First-principles data

With r2SCAN, we obtain for Li7Al3 in C2/m (on the lattice of Ag7Al3) an average distance from each atom to its closest neighbor of 2.768 Å and an average nearest-neighbor distance at the 12-coordinate Li site of 2.864 Å.
With MACE-MPA-0 (machine-learned potential), we obtain for Y3Ni4Sn4 in Immm a bulk modulus K of 97 GPa.
With HSE06, we obtain for thortveitite-type scandium digermanate in C2/m (at 3 GPa) a cell volume per atom of 12 Å³/atom.
With AM05, we obtain for AuGaTe2 in I-42d a cell volume per atom of 30 Å³/atom.
Calculations on CaNiSi2 in P6_3/mmc with HSE06 yield an enthalpy of formation of -0.6 eV per atom.
With OFR2, we obtain for Ta6V6PdPt3 in R3 (remark: doubtful: it includes the strain energy of another functional's geometry) an enthalpy of formation of -0.3 eV per atom.
Calculations on CdTiN2 in Pna21 with PBEsol yield a directionally averaged hole effective mass (harmonic mean) of 1.201 m₀.
Calculations on GeSi3 in P3m1 with GFN1-xTB (tight binding) yield a cell volume per atom of 23 Å³/atom.
With HISS, we obtain for Mn3FeB3C in Pm (+0.8% biaxial strain in the (001) plane) a magnetization M of 1.4 μB per atom.
With rVV10, we obtain for BiSb5Te9 in P3m1 a bulk modulus K of 35 GPa.
Calculations on Tl4Se5Te in I4/m (at 0.5 GPa) with vdW-DF yield a DOS within ~0.2 eV of E_F of 0.532 states/eV per atom.
Calculations on CaGeTe2 in Fd-3m with LDA yield a cell volume per atom of 28 Å³/atom.
Calculations on Au2HgSnSSe3 in Cm with r2SCAN yield an enthalpy of formation of -0.2 eV per atom.
With r2SCAN, we obtain for NbNi5Pd3 in Imm2 (on the lattice of NbPd3Au5) a spin polarisation near the Fermi level of -67.87 % and a maximum atom-resolved spin moment of 0.864 μB.
Calculations on MoFeCo4Al2 in R-3m with MACE-MPA-0 (machine-learned potential) (remark: without LO-TO splitting) yield a maximum zone-center phonon frequency (no LO-TO splitting) of 315 cm-1.
Calculations on V3Mo13 in Amm2 with HSE06 (remark: doubtful: it includes the strain energy of another functional's geometry) yield an enthalpy of formation of -0.1 eV per atom.
With HSE06, we obtain for W2N3Br3 in Pm a DOS within ~0.2 eV of E_F of 0.245 states/eV per atom.
With r²SCAN+rVV10, we obtain for Nb2CS2 in R-3m (+1.6% uniaxial strain along [11-20]) a DOS within ~0.2 eV of E_F of 0.315 states/eV per atom.
Calculations on Fe5Co4Pt in P4/mmm (+2.4% uniaxial strain along [001]) with PBEsol yield a cell volume per atom of 11 Å³/atom.
Calculations on Na3CaYS4 in P-43m with PBEsol (remark: without LO-TO splitting) yield a maximum zone-center phonon frequency (no LO-TO splitting) of 312 cm-1.
Calculations on Nb10Pb7 in P-31m (-1.6% biaxial strain in the (0001) plane) with HISS yield a DOS within ~0.4 eV of E_F of 0.448 states/eV per atom, an E_strain of 8.098 meV per atom and a ⟨σ_∥⟩ (tension positive) of -3.967 GPa.
With HSE06, we obtain for K3GaF6 (tripotassium hexafluorogallate) in I4/m an enthalpy of formation of -2.9 eV per atom.
With r2SCAN, we obtain for MgCu4P2 in R-3m (+2% uniaxial strain along [11-20], other dimensions held) a DOS within ~0.2 eV of E_F of 0.126 states/eV per atom, an E_strain of 2.702 meV per atom and a uniaxial stress σ (positive in tension) of 3.356 GPa.
Calculations on LuCuSn2 in P4/nmm with HSE06 (remark: doubtful: it includes the strain energy of another functional's geometry) yield an enthalpy of formation of -0.4 eV per atom.